Ba3Cd2Sb4 in C2/m / r2SCAN with spin–orbit coupling (remark: The undoped crystal's own electrons and holes change the coefficient by 10 μV/K or more up to 10²⁰ per cm³ at 300 K, up to 10²⁰ at 600 K and up to 10²¹ at 900 K, and the second set's often at heavier doping and lower temperature too. Those values, of which some even have their sign reversed, hang on the overlap, and on giving electrons and holes the same relaxation time. r2SCAN can close a real gap. HSE06 gives these bands no gap) / relaxation-time-normalized electrical conductivity of the undoped crystal at 300 K: 17 ×10¹⁸ per Ω m s / relaxation-time-normalized electrical conductivity of the undoped crystal at 600 K: 21 ×10¹⁸ per Ω m s / relaxation-time-normalized electrical conductivity of the undoped crystal at 900 K: 25 ×10¹⁸ per Ω m s
K2NaInAs2 in Ibam / HSE06 with spin–orbit coupling / σa/τ (undoped, 900 K): 0.0016 ×10¹⁸ per Ω m s / intrinsic σ/τ along b at 900 K: 0.0014 ×10¹⁸ per Ω m s / undoped electrical conductivity over relaxation time along the c axis at 900 K: 0.0017 ×10¹⁸ per Ω m s
Ba2RhTeO6 in R-3m / r2SCAN with spin–orbit coupling (remark: The undoped crystal's own electrons and holes change the coefficient by 10 μV/K or more up to 10¹⁸ per cm³ at 900 K, and the second set's often at heavier doping and lower temperature too. Those values hang on the gap, and on giving electrons and holes the same relaxation time. r2SCAN usually makes a gap too narrow. HSE06 gives these bands a gap of 1.47 eV) / relaxation-time-normalized electrical conductivity of the undoped crystal at 600 K: 0.0031 ×10¹⁸ per Ω m s / relaxation-time-normalized electrical conductivity of the undoped crystal at 900 K: 0.076 ×10¹⁸ per Ω m s
K2TiS3 (potassium titanium sulfide) in C2/c / r2SCAN with spin–orbit coupling / largest principal value of the undoped σ/τ tensor at 900 K: 0.0063 ×10¹⁸ per Ω m s / σ/τ (no doping, second principal direction, T = 900 K): 0.00030 ×10¹⁸ per Ω m s / electrical conductivity divided by relaxation time (undoped, third-best conducting axis, 900 K): 6.4e-05 ×10¹⁸ per Ω m s
scandium sesquitelluride (Sc2Te3) in Fddd / HSE06 with spin–orbit coupling / undoped electrical conductivity over relaxation time along the c axis at 300 K: 0.014 ×10¹⁸ per Ω m s / undoped electrical conductivity over relaxation time along the c axis at 600 K: 0.48 ×10¹⁸ per Ω m s / undoped electrical conductivity over relaxation time along the c axis at 900 K: 1.9 ×10¹⁸ per Ω m s
InGaAsP in R3m / HSE06 with spin–orbit coupling / σa/τ (undoped, 300 K): 6.2e-06 ×10¹⁸ per Ω m s / σa/τ (undoped, 600 K): 0.0070 ×10¹⁸ per Ω m s / σa/τ (undoped, 900 K): 0.098 ×10¹⁸ per Ω m s / undoped electrical conductivity over relaxation time along the c axis at 300 K: 3.1e-06 ×10¹⁸ per Ω m s / undoped electrical conductivity over relaxation time along the c axis at 600 K: 0.0035 ×10¹⁸ per Ω m s / undoped electrical conductivity over relaxation time along the c axis at 900 K: 0.046 ×10¹⁸ per Ω m s
Sr3Sc2Bi4 intermetallic in C2/m / r2SCAN with spin–orbit coupling (remark: The undoped crystal's own electrons and holes change the coefficient by 10 μV/K or more up to 10¹⁸ per cm³ at 300 K, up to 10²⁰ at 600 K and up to 10²⁰ at 900 K, and the second set's often at heavier doping and lower temperature too. Those values hang on the gap, and on giving electrons and holes the same relaxation time. r2SCAN usually makes a gap too narrow. HSE06 gives these bands a gap of 0.49 eV) / relaxation-time-normalized electrical conductivity of the undoped crystal at 300 K: 0.033 ×10¹⁸ per Ω m s / relaxation-time-normalized electrical conductivity of the undoped crystal at 600 K: 0.78 ×10¹⁸ per Ω m s / relaxation-time-normalized electrical conductivity of the undoped crystal at 900 K: 2.4 ×10¹⁸ per Ω m s
NdCdGa intermetallic in P-62m / HSE06 / relaxation-time-normalized electrical conductivity of the undoped crystal at 300 K: 53 ×10¹⁸ per Ω m s / relaxation-time-normalized electrical conductivity of the undoped crystal at 600 K: 53 ×10¹⁸ per Ω m s / relaxation-time-normalized electrical conductivity of the undoped crystal at 900 K: 55 ×10¹⁸ per Ω m s
CoAuS2 (cobalt gold sulfide) in R-3m / HSE06 with spin–orbit coupling / relaxation-time-normalized electrical conductivity of the undoped crystal at 600 K: 7.8e-05 ×10¹⁸ per Ω m s / relaxation-time-normalized electrical conductivity of the undoped crystal at 900 K: 0.0073 ×10¹⁸ per Ω m s
HgCd2Te3 (mercury cadmium telluride) in Cmc21 / HSE06 with spin–orbit coupling / σa/τ (undoped, 600 K): 0.0016 ×10¹⁸ per Ω m s / σa/τ (undoped, 900 K): 0.035 ×10¹⁸ per Ω m s / intrinsic σ/τ along b at 600 K: 0.0017 ×10¹⁸ per Ω m s / intrinsic σ/τ along b at 900 K: 0.036 ×10¹⁸ per Ω m s / undoped electrical conductivity over relaxation time along the c axis at 600 K: 0.0018 ×10¹⁸ per Ω m s / undoped electrical conductivity over relaxation time along the c axis at 900 K: 0.039 ×10¹⁸ per Ω m s
MgPd2PtO6 in Cmmm / r2SCAN with spin–orbit coupling (remark: The undoped crystal's own electrons and holes change the coefficient by 10 μV/K or more up to 10²⁰ per cm³ at 300 K, up to 10²⁰ at 600 K and up to 10²¹ at 900 K, and the second set's often at heavier doping and lower temperature too. Those values hang on the gap, and on giving electrons and holes the same relaxation time. r2SCAN usually makes a gap too narrow. HSE06 gives these bands a gap of 0.32 eV) / σa/τ (undoped, 300 K): 1.3 ×10¹⁸ per Ω m s / σa/τ (undoped, 600 K): 3.4 ×10¹⁸ per Ω m s / σa/τ (undoped, 900 K): 5.2 ×10¹⁸ per Ω m s / intrinsic σ/τ along b at 300 K: 0.38 ×10¹⁸ per Ω m s / intrinsic σ/τ along b at 600 K: 1.3 ×10¹⁸ per Ω m s / intrinsic σ/τ along b at 900 K: 2.6 ×10¹⁸ per Ω m s
CuRhS2 (copper rhodium sulfide) in R-3m / HSE06 with spin–orbit coupling / relaxation-time-normalized electrical conductivity of the undoped crystal at 900 K: 0.00090 ×10¹⁸ per Ω m s
D024 ZrPt3 in P63/mmc / r2SCAN with spin–orbit coupling (remark: The undoped crystal's own electrons and holes change the coefficient by 10 μV/K or more up to 10²⁰ per cm³ at 300 K, up to 10²¹ at 600 K and up to 10²¹ at 900 K, and the second set's often at heavier doping and lower temperature too. Those values, of which some even have their sign reversed, hang on the overlap, and on giving electrons and holes the same relaxation time. HSE06 gives these bands no gap) / σa/τ (undoped, 300 K): 57 ×10¹⁸ per Ω m s / σa/τ (undoped, 600 K): 58 ×10¹⁸ per Ω m s / σa/τ (undoped, 900 K): 59 ×10¹⁸ per Ω m s / undoped electrical conductivity over relaxation time along the c axis at 300 K: 110 ×10¹⁸ per Ω m s / undoped electrical conductivity over relaxation time along the c axis at 600 K: 110 ×10¹⁸ per Ω m s / undoped electrical conductivity over relaxation time along the c axis at 900 K: 110 ×10¹⁸ per Ω m s
ScCuSi (scandium copper silicide) in P-62m / r2SCAN with spin–orbit coupling (remark: The undoped crystal's own electrons and holes change the coefficient by 10 μV/K or more up to 10²¹ per cm³ at 300 K, up to 10²¹ at 600 K and up to 10²¹ at 900 K, and the second set's often at heavier doping and lower temperature too. Those values, of which some even have their sign reversed, hang on the overlap, and on giving electrons and holes the same relaxation time. r2SCAN can close a real gap. HSE06 gives these bands no gap) / relaxation-time-normalized electrical conductivity of the undoped crystal at 300 K: 97 ×10¹⁸ per Ω m s / relaxation-time-normalized electrical conductivity of the undoped crystal at 600 K: 96 ×10¹⁸ per Ω m s / relaxation-time-normalized electrical conductivity of the undoped crystal at 900 K: 98 ×10¹⁸ per Ω m s
ScTaS4 (scandium tantalum sulfide) in P2/m / HSE06 with spin–orbit coupling / largest principal value of the undoped σ/τ tensor at 600 K: 0.025 ×10¹⁸ per Ω m s / largest principal value of the undoped σ/τ tensor at 900 K: 0.48 ×10¹⁸ per Ω m s / σ/τ (no doping, second principal direction, T = 600 K): 0.0093 ×10¹⁸ per Ω m s / σ/τ (no doping, second principal direction, T = 900 K): 0.15 ×10¹⁸ per Ω m s / electrical conductivity divided by relaxation time (undoped, third-best conducting axis, 600 K): 0.0035 ×10¹⁸ per Ω m s / electrical conductivity divided by relaxation time (undoped, third-best conducting axis, 900 K): 0.074 ×10¹⁸ per Ω m s
As2Se2S in R3m / r2SCAN with spin–orbit coupling (remark: The undoped crystal's own electrons and holes change the coefficient by 10 μV/K or more up to 10¹⁸ per cm³ at 600 K and up to 10¹⁹ at 900 K, and the second set's often at heavier doping and lower temperature too. Those values hang on the gap, and on giving electrons and holes the same relaxation time. r2SCAN usually makes a gap too narrow. HSE06 gives these bands a gap of 0.97 eV) / σa/τ (undoped, 600 K): 0.014 ×10¹⁸ per Ω m s / σa/τ (undoped, 900 K): 0.29 ×10¹⁸ per Ω m s / undoped electrical conductivity over relaxation time along the c axis at 600 K: 0.0060 ×10¹⁸ per Ω m s / undoped electrical conductivity over relaxation time along the c axis at 900 K: 0.12 ×10¹⁸ per Ω m s